DFT results

crystal	symmetry	case	functional	remark	result	experiment
TaIr4Al5	P4/mmm, #123	Hf substitutional on Ta, site fraction 1/4	DFT (r2SCAN)	-	cell length a 2.958 Å; c-axis length 16.14 Å; average distance from the dopant site to its 12 nearest neighbors 2.913 Å; relative change in mean atomic volume 0.654 %	-
Sc2PtPd	Fm-3m	(110) surface, 9.2 Å film	hybrid DFT (HSE06)	doubtful	electronic density of states near the Fermi level (within about 0.2 eV) 0.464 states/eV per atom	-
SnGe3S2Te2	Pm	Sb substituting for Ge (next to 1 S), 1 in 12	DFT (r2SCAN)	doubtful: it includes the strain energy of another functional's geometry	ΔE_sub 0.73 eV	-
YScPd	P31m	Ta substituting for Sc, 1 in 9	hybrid DFT (HSE06)	-	ΔE_sub 1.39 eV	-
Ge2SeTe	P21/m	sheet, 1 layer	rev-vdW-DF2	-	cleavage energy 0.49 J m⁻²	-
(110)-oriented Fe3Ni8 surface	C2/m, #12	9.5-Å-thick slab	SevenNet-0 (machine-learned potential)	-	specific surface energy 2.17 J m⁻²	-
KAgF6	R-3m, #166	Au substitutional on Ag, site fraction 1/4	PBEsol+D3(BJ)	doubtful: it includes the strain energy of another functional's geometry	ΔE_sub -1.29 eV	-
Ba2HgAsP	Cmc21	-	DFT (r2SCAN)	-	conduction-band effective mass 0.17 mₑ	-
AlB2-type YB2	-	Ti substitutional on Y, site fraction 1/8	r2SCAN+D3(BJ)-ATM+SOC	-	electronic density of states near the Fermi level (within about 0.4 eV) 0.297 states/eV per atom	-
(100)-oriented Au3InSbBi surface	P21/m, #11	14.8-Å-thick slab	HLE17	-	electronic density of states near the Fermi level (within about 0.2 eV) 0.430 states/eV per atom	-
Sc5Sb3S	P63/mcm, #193	-	hybrid DFT (HSE06)	-	enthalpy of formation -1.28 eV atom⁻¹	-
NbPd6Cu	P4/mmm, #123	neutral Cu-on-Nb antisite defect, 32-site supercell, all Δμ = 0 relative to the elemental phases	PET-OMat-S (machine-learned potential)	-	defect formation enthalpy ΔH_f 1.87 eV	-
TiMo2TaS8	P-6m2	neutral S-on-Mo antisite, 36-atom cell	BEEF-vdW	-	electronic density of states near the Fermi level (within about 0.4 eV) 0.399 states/eV per atom	-
Ga3Al3Sb2PAs3	Cm, #8	-	DFT (PBEsol)	-	calculated energy gap 0.80 eV	-
ordered CdS0.4Se0.4Te0.2	Cm, #8	I substitutional on Te, site fraction 1/4	DFT (PBEsol)	doubtful: it relaxed to a cell whose proportions differ from the given one's by over 8%	calculated largest spacing between adjacent energy levels near the Fermi level 0.471 eV; calculated HOMO-LUMO energy gap ΔE_HL 0.000 eV	-
(100)-oriented Ti3Ru4Al surface	I4/mmm, #139	4.3-Å-thick slab	hybrid DFT (HSE06)	doubtful: it includes the strain energy of another functional's geometry	specific surface energy 2.84 J m⁻²	-
CrPt3	P63/mmc, #194	-	r2SCAN+rVV10	-	electronic density of states near the Fermi level (within about 0.4 eV) 1.234 states/eV per atom; spin polarization near E_F 46.54 %; largest local magnetic moment (spin contribution) 3.203 μB	CrPt3 (Pm-3m): ordered moment 2.22 μB (for Cr, 300 K, ordered alloy)
SrPdAg4	P-6m2, #187	-	DFT (PBEsol)	-	electronic density of states near the Fermi level (within about 0.4 eV) 0.293 states/eV per atom	-
Sc2ZrNiAu2Al3	Amm2	(010) surface, 12.5 Å film	r2SCAN+rVV10	-	specific surface energy 1.95 J m⁻²	-
TiRuNiAl	F-43m, #216	neutral vacancy on the Ni sublattice, 32-site supercell, all Δμ = 0 relative to the elemental phases	mBEEF	doubtful: it includes the strain energy of another functional's geometry	defect formation enthalpy ΔH_f 1.64 eV	-
ordered Hf0.5Zr0.5S0.25Se1.75	P3m1, #156	Te substitutional on Se (site 2 of 7), site fraction 1/28	PBE0-1/3+SOC	-	calculated largest spacing between adjacent energy levels near the Fermi level 1.920 eV; calculated HOMO-LUMO energy gap ΔE_HL 1.920 eV	-
La3Y2LuO9	P3m1, #156	-	DFT (r2SCAN)	-	cell length a 3.792 Å; c-axis length 17.86 Å	-
Ca4AuGa3	Pmm2, #25	neutral vacancy on the Ca sublattice (next to 4 Au and 3 Ga), supercell of 32 atoms	HISS	-	electronic density of states near the Fermi level (within about 0.4 eV) 0.405 states/eV per atom	-
YInAl2N4	I-4	neutral Y vacancy, 40-atom cell	sX-LDA	doubtful	calculated largest spacing between adjacent energy levels near the Fermi level 1.374 eV	-
orthorhombic PdSe2	Pbca, #61	Zr substitutional on Pd, site fraction 1/8	DFT (PBEsol)	doubtful: it includes the strain energy of another functional's geometry	ΔE_sub -1.57 eV	-
(100)-oriented Pb4SnS5 surface	I4/m, #87	9.3-Å-thick slab	r2SCAN+rVV10	doubtful: the cells may differ in a second way, such as a distortion that only some of them made, so their differences needn't come from the stated change	CBM depth below vacuum 3.38 eV	-
(010)-oriented AgSnCrSe3 surface	Cmcm, #63	7.2-Å-thick slab	DFT (r2SCAN)	-	largest local magnetic moment (spin contribution) 3.058 μB	-
Ba2SrCaBi2	P-4m2	-	PET-OMat-S (machine-learned potential)	-	bulk modulus B 22 GPa	-
(11-20)-oriented CaHgI2 surface	R-3m, #166	19.7-Å-thick slab	DFT (PBEsol)	-	CBM depth below vacuum 2.60 eV	-
Al2BP3	-	(100) film, about 7 Å thick (on the ordered crystal's own axes), with As for the outermost P	HISS	-	calculated E_g (direct) 1.674 eV	-
gamma-Na2MoO4	-	Cr substitutional on Mo, site fraction 1/4	hybrid DFT (HSE06)	-	calculated largest spacing between adjacent energy levels near the Fermi level 4.743 eV; calculated HOMO-LUMO energy gap ΔE_HL 4.743 eV	undoped Na2MoO4 (Fd-3m): optical gap 4.57 eV (absorption edge from [F(R)hv]^2 plot, UV-Vis diffuse reflectance)
AuAlSe2	C2/m, #12	-	DFT (PBEsol)	-	volume 22.6 Å³ per atom	-